| compound | symmetry | functional | rigidity modulus [GPa] | Young modulus [GPa] |
|---|---|---|---|---|
| Ca₄SnSe₂S₃ | P4/nmm, No. 129 | r²SCAN | 37 | 91 |